compound; space group; case; method; remark; result; measured
Ge3Si3N8; R3; neutral N vacancy (next to 3 Ge), 28-atom cell; SCAN; -; "net spin magnetic moment per cell 1 μ_B; max. atomic spin moment ms 0.131 μ_B"; -
ordered Cd0.5Zn0.5S0.5Se0.5(11-20); No. 156; 6.1 Å thick layer; GGA-PBEsol; doubtful: it includes the strain energy of another functional's geometry; surface formation energy 0.32 J/m²; -
ScCu3In2O6; C2/m; (010) surface, 4.9 Å film; GGA-PBEsol; -; surface formation energy 1.02 J/m²; -
CdCl2-type CdBr2; R-3m; sheet, 2 layers; PBE+D3(BJ); -; "mean nearest-neighbour distance 2.795 Å; separation of the outermost nuclei along the surface normal 9.513 Å; mean interlayer distance 6.344 Å"; -
Hg2SeTe; P3m1; (11-20) surface, 8.9 Å film; DFT-LDA; -; surface formation energy 0.21 J/m²; -
TiN; -; neutral N vacancy (VN), calculated in a cell of 32 atoms; GGA-PBEsol; doubtful: the k-mesh, or the interpolation on it, may be too coarse; average DOS within approximately ±0.4 eV of the Fermi level 0.407 states/eV per atom; -
beta-Si3N4; P63/m; O substituting for N (site 1 of 2), 1 in 16; GGA-PBEsol; -; energy of substitution 1.09 eV; -
ordered Zr0.5Ti0.5Si(010); No. 26; 5.1 Å thick layer; GGA-PBE; -; average DOS within approximately ±0.2 eV of the Fermi level 1.139 states/eV per atom; -
zinc-blende TiC; -; B atom occupying a C lattice site (BC), 1 out of 16; GGA-PBEsol; doubtful; "net spin magnetic moment per cell 0.323 μ_B; max. atomic spin moment ms 0.025 μ_B"; -
Ta3Hf5Si8; No. 25; -; PET-OMat-S (machine-learned potential); -; formation enthalpy -0.36 eV per atom; -
theta-Al2O3(100); -; 11.5 Å thick layer; revPBE+D3(BJ); -; electron affinity χ 2.43 eV; Al2O3 (phase not stated): electron affinity = 1 eV
Ag5Pb2O6; No. 162; neutral Pb vacancy (VPb), calculated in a cell of 26 atoms; DFT-LDA; doubtful; average DOS within approximately ±0.4 eV of the Fermi level 0.426 states/eV per atom; -
SiO2(010); No. 9; 13.1 Å thick layer; HSE06@PBE; -; electron affinity χ 4.30 eV; SiO2 (phase not stated): electron affinity = 0.9 eV
NaScAg2AsP; No. 150; -; GGA-PBE; -; ΔH_mix relative to NaScAg2As2 (P-62m) and NaScAg2P2 (P-62m) 7.232 meV atom⁻¹; -
ScIn4GaN6; No. 156; -; DFT-LDA; -; "lattice parameter a 3.453 Å; c lattice constant 16.53 Å"; -
Sc2O2S; No. 194; Sn atom occupying a Sc lattice site (SnSc), 1 out of 12; GGA-PBE; -; "calculated widest gap in the density of states around EF 1.012 eV; calculated HOMO-LUMO energy gap ΔEHL 0.000 eV"; -
LaCu2Pt3; No. 65; -; SCAN; -; calculated band gap 0.00 eV; -
CoNiCu; I4mm; -; GGA-PBEsol; -; "lattice parameter a 2.465 Å; c lattice constant 10.57 Å; mass density 9.365 g/cm³; mean nearest-neighbour distance 2.428 Å; min. internuclear distance 2.410 Å"; -
ordered CoGe0.5Si0.5(100); No. 4; 9.1 Å thick layer; GGA-PBEsol; -; work function φ 4.60 eV; -
WSiC2; P63mc; (11-20) surface, 4.7 Å film; r²SCAN; doubtful; average DOS within approximately ±0.2 eV of the Fermi level 0.290 states/eV per atom; -
ordered W0.5Mo0.5Te2; No. 59; two-dimensional (2D) nanosheet, number of layers: 2; rVV10; -; ionization potential 4.89 eV; -
PbSn4Se5; I4/mmm; As substituting for Se (next to 4 Pb and 2 Sn), 20% As; HSE; -; calculated HOMO-LUMO energy gap ΔEHL 0.000 eV; -
GaN; -; neutral Ga vacancy (VGa), calculated in a cell of 36 atoms; HSE06@PBE; -; "calculated widest gap in the density of states around EF 1.400 eV; calculated HOMO-LUMO energy gap ΔEHL 0.478 eV; net spin magnetic moment per cell 2.995 μ_B; max. atomic spin moment ms 0.233 μ_B"; undoped GaN (hexagonal, P63mc): band gap = 3.44 eV (298 K)
ordered Sc0.5In0.5N; -; film with its surfaces parallel to the (010) planes, t_film ≈ 8 Å, surface ∥ parent {110}_cubic, outermost Sc → Y; GGA-PBEsol; -; "mean nearest-neighbour distance 2.210 Å; separation of the outermost nuclei along the surface normal 6.574 Å; substituent–host nearest-neighbor distance in the film 2.166 Å"; -